Relaxed structures from a DFT study of Ga on Hf's site near the interface of amorphous HfO2 on amorphous InGa3Zn2O8

They can include metastable forms and reference structures, such as a clean host or a free molecule. Learned potentials proposed many of the starting structures, and made any amorphous part.

A periodic cell (Ga61Hf79In20O320Zn40, charge -1), relaxed in HSE06:
520
Lattice="11 11 0 -11 11 0 0 0 25.96" pbc="T T T"
O -4.76 8.406 0.019
O 6.246 8.402 0.014
Ga 0.857 4.858 0.158
Ga 0.851 15.848 0.15
O 0.639 1.354 0.404
O 0.636 12.35 0.401
Ga -9.212 9.37 0.56
Ga 1.793 9.377 0.567
O 4.497 5.756 0.738
O -6.713 10.993 0.664
O 4.287 10.992 0.669
O 4.496 16.756 0.733
O -0.736 5.859 0.932
O 0.459 8.122 0.853
O -7.581 8.463 0.906
O 3.423 8.464 0.913
O -0.736 16.849 0.925
O 0.453 19.116 0.852
Zn -6.239 12.896 0.984
Zn 4.76 12.893 0.993
In -1.242 2.443 1.113
In -1.245 13.438 1.105
O -3.292 9.968 1.291
O 7.713 9.964 1.285
O 1.814 5.52 1.648
O 1.812 16.514 1.639
O -3.826 5.855 1.704
Zn 7.294 11.847 1.688
Zn -3.709 11.854 1.691
O -3.825 16.85 1.693
Zn -3.938 7.972 1.778
Zn 7.061 7.967 1.776
In -1.222 9.802 1.829
In 9.78 9.797 1.824
O -9.956 10.38 1.956
O 1.044 10.382 1.964
Ga -6.508 9.779 2.091
Ga 4.491 9.775 2.096
O -4.791 13.628 2.136
O 6.211 13.625 2.141
Zn -5.315 15.587 2.059
Zn 5.69 15.583 2.066
Ga -9.593 12.294 2.151
Ga 1.403 12.293 2.151
O -7.846 13.034 2.191
O 3.15 13.033 2.195
Ga 0.5 17.772 2.247
Ga 0.501 6.779 2.252
O 0.59 3.029 2.409
O -2.004 7.787 2.358
O 0.587 14.025 2.409
In 3.457 17.767 2.441
O -2.007 18.778 2.354
Ga -2.113 5.625 2.533
In 3.457 6.769 2.452
O -1.654 11.854 2.477
O 9.347 11.853 2.474
O -2.096 14.732 2.547
Ga -2.117 16.622 2.529
O -2.096 3.736 2.553
Zn 2.608 3.853 2.698
Zn 2.603 14.853 2.693
O -5.793 8.082 2.86
O 5.209 8.078 2.869
O -5.225 11.056 2.985
O 5.774 11.05 2.98
O 1.714 7.849 3.138
O 1.715 18.843 3.133
O 4.217 4.916 3.37
O 4.214 15.917 3.365
O -0.41 5.799 3.539
O -7.66 10.171 3.475
O 3.339 10.168 3.483
O -0.415 16.796 3.534
Zn -3.465 13.898 3.604
Zn 7.541 13.887 3.609
Ga -9.492 9.65 3.727
Ga 1.507 9.651 3.74
Zn -6.949 12.015 3.71
Zn 4.045 12.011 3.712
Ga 0.152 4.076 3.894
Ga 0.147 15.073 3.894
O -0.708 9.635 3.978
O -0.71 20.633 3.97
O -9.832 11.754 4.088
O 1.168 11.751 4.099
O -2.811 6.05 4.302
O -2.821 17.042 4.298
In -1.962 7.961 4.502
Ga 6.74 10.643 4.465
Ga -4.258 10.65 4.472
In -0.916 11.785 4.511
In 10.083 11.785 4.502
In -1.962 18.953 4.496
O 1.887 4.288 4.566
O 1.884 15.295 4.561
Ga -5.569 7.874 4.712
Ga 5.432 7.867 4.724
O -3.918 8.883 4.683
O 7.083 8.878 4.686
O 3.47 6.902 4.889
O 8.022 11.951 4.943
O 3.477 17.908 4.882
O -0.753 2.963 5.042
O -2.97 11.944 4.959
O -0.755 13.961 5.045
O -4.396 14.561 5.1
O 6.605 14.573 5.094
Ga 3.455 5.056 5.163
Ga 3.452 16.062 5.156
O -7.315 12.961 5.287
O 3.681 12.959 5.288
Ga -3.778 5.196 5.561
O 1.608 9.286 5.594
Ga -3.781 16.187 5.564
O 1.609 20.295 5.579
O -5.097 6.442 5.722
O 5.896 6.43 5.731
O -5.135 11.236 5.979
O 5.861 11.229 5.971
In -9.095 12.243 6.024
In 1.905 12.241 6.034
Ga 2.761 8.018 6.146
Ga 2.763 19.03 6.13
Zn -5.933 13.905 6.187
Zn 5.066 13.91 6.17
O -6.427 8.695 6.341
O 4.572 8.682 6.35
O -1.253 18.885 6.439
O -1.268 7.896 6.456
O -0.198 0.319 6.555
O -0.194 11.316 6.577
Zn 0.017 9.312 6.71
Zn 0.014 20.315 6.686
Ga -0.546 3.398 6.81
O 4.064 4.532 6.84
Ga -3.558 12.094 6.774
Ga 7.44 12.092 6.759
Ga -0.554 14.401 6.813
O 4.07 15.535 6.828
Ga -6.257 10.377 7.121
Ga 4.743 10.366 7.115
O 1.051 2.626 7.326
O -0.445 5.14 7.306
O -3.04 5.187 7.275
O 1.049 13.633 7.326
O -0.453 16.144 7.296
O -3.042 16.175 7.275
Zn -5.332 7.242 7.419
Zn 5.679 7.215 7.441
O -7.975 10.996 7.384
O 3.031 10.998 7.395
O -1.909 2.329 7.574
Ga -1.861 6.61 7.629
O -4.675 13.318 7.585
O -1.908 13.328 7.588
O 6.324 13.319 7.567
Ga -1.886 17.621 7.622
O 2.056 7.414 7.727
O 2.054 18.427 7.708
O -2.693 10.763 7.799
O 8.305 10.759 7.778
O -3.585 7.648 8.232
O 7.435 7.654 8.189
Ga 9.907 11.648 8.189
Ga -1.09 11.655 8.209
Zn 0.937 5.882 8.308
Zn 0.927 16.902 8.282
O -5.215 10.395 8.613
O 5.79 10.387 8.605
In -3.304 3.607 8.681
O 0.428 9.784 8.681
In -3.308 14.609 8.7
O 0.413 20.798 8.659
Ga 4.207 4.671 8.781
Ga 7.454 9.399 8.841
Ga 4.215 15.676 8.766
O -6.446 6.661 8.888
O 4.554 6.667 8.914
Ga -3.544 9.413 8.863
Ga -8.796 10.334 8.902
Ga 2.209 10.34 8.914
Zn 1.795 2.649 9.028
Zn 1.783 13.661 9.029
O 3.778 13.881 9.15
O -0.783 6.893 9.223
Zn 5.484 12.538 9.178
Zn -5.525 12.562 9.21
O -7.22 13.877 9.163
O -0.796 17.896 9.213
Ga 2.861 18.393 9.445
Ga 2.858 7.388 9.468
O -4.989 15.641 9.539
O 6.02 15.643 9.546
O 2.393 5.455 9.616
O -7.532 9.178 9.574
O 3.461 9.178 9.593
O 2.381 16.466 9.594
Ga -0.258 8.685 10.044
O -9.039 11.773 9.97
O 1.957 11.782 9.98
O -1.083 11.988 10.041
O 9.904 11.988 10.017
Ga -0.274 19.686 10.01
O -2.039 9.319 10.131
O 8.946 9.317 10.116
O -3.819 13.074 10.124
O 7.183 13.065 10.092
In -4.662 6.641 10.19
In 6.279 6.603 10.272
O -2.125 4.16 10.448
O -4.566 8.833 10.481
O 6.418 8.796 10.463
O -2.121 15.157 10.45
O 1.36 7.815 10.636
O 1.351 18.834 10.593
Ga -1.43 5.865 10.693
Ga -6.127 9.889 10.673
Ga 4.88 9.88 10.673
Ga -1.44 16.863 10.68
O 1.152 3.145 10.768
O -6.177 11.706 10.78
O 4.836 11.7 10.757
O 1.139 14.155 10.769
Ga -2.684 11.941 11.02
Ga 8.316 11.942 11.007
Zn -10.516 11.439 11.117
O -2.841 6.858 11.165
Zn 0.496 11.439 11.155
In -7.688 12.997 11.234
In 3.335 13.001 11.198
O -2.857 17.85 11.157
Ga 1.881 4.792 11.44
Ga 1.857 15.821 11.405
Zn -3.711 14.486 11.634
Zn 7.265 14.483 11.58
O 3.567 4.002 11.739
O -0.008 5.317 11.696
Ga -3.041 8.827 11.682
Ga 7.942 8.804 11.661
O 3.545 15.025 11.694
O -0.011 16.335 11.688
O 0.092 20.594 11.839
O 5.063 6.606 11.948
O -5.891 6.672 11.866
O 0.101 9.591 11.862
In -0.698 3.149 12.043
In -0.679 14.138 12.045
O -3.311 10.699 12.207
O 7.685 10.684 12.182
O -6.477 9.363 12.38
O 4.557 9.37 12.386
Ga 1.166 8.016 12.529
O -2.57 13.093 12.507
O 8.371 13.095 12.499
Ga 4.738 16.064 12.532
Ga 1.149 19.042 12.485
Ga 4.779 4.97 12.664
O -0.033 1.269 12.791
O 0.056 12.293 12.849
O 2.122 17.337 12.812
O 2.126 6.272 12.858
O -8.199 11.934 12.933
O 2.873 11.958 12.927
O 6.221 15.103 12.981
O -4.692 15.113 13.06
Zn 5.691 8.024 13.207
Zn -5.285 8.064 13.182
O 1.243 3.681 13.338
O 7.598 8.246 13.347
O 1.309 14.747 13.347
O -0.384 7.393 13.421
O -3.379 8.236 13.36
O -0.399 18.419 13.398
Zn -0.636 10.415 13.465
Zn 10.392 10.406 13.46
Zn -7.507 10.229 13.642
Zn 3.472 10.194 13.628
O -1.316 4.207 13.807
O -1.272 15.207 13.798
Hf 0.253 5.5 13.882
Hf 0.256 16.535 13.868
Hf 1.521 1.89 14.116
O 2.163 8.564 14.072
Hf 7.415 11.79 14.075
Hf -3.585 11.882 14.115
Hf 1.649 12.981 14.097
O 2.111 19.632 14.052
O 4.313 16.265 14.372
O 4.378 5.147 14.492
Zn -2.07 7.451 14.535
Zn -2.084 18.468 14.51
Hf 3.233 6.807 14.74
O -2.097 10.713 14.725
O 8.935 10.674 14.712
O 5.747 13.012 14.703
Hf 3.193 17.948 14.703
O -5.239 13.141 14.768
O 4.914 7.935 14.983
O -6.07 7.968 14.955
O 0.474 10.66 15.073
O -10.443 10.838 15.055
Ga -5.198 15.015 15.088
Hf 5.721 15.001 15.052
O 6.127 10.607 15.266
O -4.886 10.673 15.257
O -2.464 13.143 15.346
O 8.449 13.115 15.334
O 1.653 5.624 15.385
O 1.667 16.71 15.354
O -7.671 10.598 15.534
O 3.275 10.618 15.508
O -8.063 13.394 15.513
O 3.116 13.507 15.488
O -3.679 5.026 15.598
O -0.927 5.93 15.621
O -3.724 16.071 15.607
O -0.934 16.958 15.604
O 0.307 2.248 15.732
Hf -1.859 4.06 15.813
O 0.541 13.064 15.785
Hf -1.959 15.13 15.768
O -3.052 7.907 16.147
Hf 1.602 9.405 16.125
Hf -9.405 9.472 16.148
Hf -1.025 11.823 16.103
Hf 9.923 11.846 16.105
Hf 4.623 11.977 16.11
Hf -6.399 12.077 16.08
O -3.04 18.909 16.133
Hf 6.165 8.846 16.427
Hf -4.84 8.891 16.423
O 2.708 7.612 16.608
O 2.734 18.705 16.588
O -0.003 8.092 16.722
O 0.014 19.108 16.703
O 5.409 14.943 17.042
O -5.545 14.954 17.022
O -0.04 15.076 17.002
Hf 1.795 2.993 17.145
O -0.055 4.121 17.089
Hf 0.68 6.193 17.089
Hf 0.659 17.181 17.059
Hf 1.857 13.974 17.151
O -5.51 7.177 17.526
O -0.918 10.367 17.512
O 10.105 10.377 17.492
O 5.481 7.193 17.566
O -5.089 12.192 17.612
O 5.968 12.204 17.611
O -2.562 4.269 17.723
Hf -1.874 8.486 17.736
O -2.546 15.269 17.717
Hf -4.199 16.575 17.745
Hf -1.868 19.474 17.731
Hf -4.16 5.609 17.798
O -1.497 1.829 17.882
O -3.518 9.696 17.896
O 4.937 9.717 17.906
O 7.487 9.675 17.904
O 2.176 10.043 17.883
O -8.842 10.097 17.891
O -1.449 12.807 17.885
O 3.514 12.843 17.869
O -7.519 12.911 17.895
O 2.166 4.82 18.024
O -6.046 9.674 17.961
O 2.166 15.828 17.994
Hf -7.308 8.064 18.431
Hf 3.681 8.074 18.432
O 1.027 1.753 18.535
O 1.087 12.776 18.576
O -2.768 6.837 18.681
O -2.752 17.825 18.652
Hf 5.283 13.823 18.803
Hf -5.729 13.854 18.762
Hf -0.96 3.642 18.914
O -0.251 5.759 18.928
Hf -0.938 14.629 18.864
O -0.242 16.741 18.892
O 1.653 7.502 18.999
O 1.662 18.507 18.983
Hf -4.62 10.93 19.207
Hf 6.404 10.919 19.202
Hf 10.07 11.412 19.239
Hf -0.947 11.395 19.26
Hf -8.335 11.503 19.303
Hf 2.675 11.472 19.296
O -4.915 15.746 19.423
O 6.083 15.746 19.428
O -0.877 8.425 19.55
O -0.867 19.419 19.537
O 3.827 6.438 19.663
O 3.836 17.425 19.652
O -4.102 13.087 19.784
O 6.91 13.087 19.81
Hf 1.77 5.61 19.923
Hf 1.773 16.615 19.904
O -6.392 11.921 19.989
O 4.628 11.922 19.979
O -7.751 9.403 20.091
O 3.27 9.405 20.093
O -2.663 10.799 20.117
O 8.358 10.796 20.107
O -10.228 10.775 20.167
O 0.776 10.764 20.157
O 0.722 3.883 20.326
O -2.145 4.521 20.29
O 0.74 14.888 20.312
O -2.12 15.502 20.27
Hf -1.552 6.505 20.444
O -1.116 13.062 20.443
O -6.815 14.439 20.421
O 4.188 14.428 20.429
Hf -1.558 17.491 20.41
O -1.131 2.066 20.451
Hf 0.958 8.757 20.505
Hf 0.963 19.759 20.497
O -4.878 9.745 20.928
O 6.135 9.737 20.914
O -8.647 12.596 21.125
O 2.373 12.566 21.131
Hf 4.732 5.317 21.158
Hf 4.727 16.317 21.17
O 0.395 6.788 21.28
O -2.958 7.686 21.326
Hf -3.424 14.271 21.251
Hf 7.578 14.268 21.285
O 0.397 17.779 21.255
O -2.945 18.679 21.317
Hf 0.553 2.273 21.528
Hf 0.576 13.275 21.5
O 2.65 5.595 21.745
O 2.651 16.593 21.732
Hf -2.928 9.63 21.798
Hf 8.092 9.623 21.788
Hf -6.643 9.049 21.86
Hf 4.374 9.044 21.864
O -0.756 9.474 21.925
O -0.741 20.465 21.924
O -4.384 4.913 21.986
O -5.731 7.179 22.004
O 5.277 7.178 22.004
Hf -6.793 13.002 21.972
Hf 4.209 12.994 21.989
O -4.378 15.913 21.973
O 2.276 8.44 22.14
O 2.267 19.433 22.139
O -1.889 5.729 22.507
O -6.777 10.964 22.527
O 4.254 10.959 22.534
O -4.788 13.149 22.5
O 6.217 13.153 22.519
O -1.888 16.72 22.497
O -2.308 2.799 22.917
Hf -3.79 6.687 22.949
O -2.317 13.792 22.894
O -6.774 14.961 22.887
O 4.221 14.96 22.893
Hf -3.784 17.684 22.939
O 0.476 3.455 23.127
Hf 1.626 6.774 23.066
O 0.485 14.445 23.112
Hf 1.616 17.762 23.055
O 0.417 0.929 23.24
O 0.419 11.925 23.231
O 7.125 8.73 23.447
O -3.875 8.728 23.462
O -2.357 10.748 23.484
O 8.656 10.738 23.479
Hf -0.365 10.151 23.724
Hf -0.352 21.143 23.726
Hf -1.331 4.347 23.834
Hf -1.327 15.327 23.807
O 0.336 8.219 23.974
O -6.756 8.926 24.014
O 4.247 8.921 24.018
O -7.84 12.711 24.024
O 3.166 12.702 24.018
O 0.338 19.207 23.973
O 3.084 6.354 24.41
Hf -3.904 13.223 24.393
Hf 7.095 13.227 24.415
O 3.08 17.353 24.401
O 0.289 5.796 24.494
O -5.234 5.974 24.466
O 5.767 5.969 24.464
O 0.285 16.785 24.485
Hf -7.077 10.866 24.558
Hf 3.932 10.859 24.564
Hf 1.269 2.168 24.673
O -4.921 11.324 24.702
O 6.09 11.322 24.716
Hf 1.27 13.156 24.665
O -2.589 17.73 24.748
Hf 4.13 4.483 24.757
O -2.582 6.718 24.755
Hf 4.125 15.486 24.765
O -2.992 3.994 24.985
O -9.078 10.316 24.973
O 1.933 10.322 24.981
O -2.986 14.988 24.966
Hf -3.522 9.932 25.127
Hf 7.486 9.921 25.117
Hf -0.821 7.368 25.383
Hf -6.399 7.461 25.352
Hf 4.606 7.454 25.36
O -5.585 14.021 25.399
O 5.409 14.021 25.409
Hf -0.823 18.357 25.378
O -0.34 3.502 25.527
O 2.318 3.826 25.457
O -1.413 9.429 25.487
O -0.341 14.489 25.513
O 2.315 14.818 25.452
O -1.406 20.424 25.483
Zn -3.788 5.531 25.794
Zn -3.778 16.522 25.783
O -2.79 12.365 25.898
O 8.22 12.373 25.905
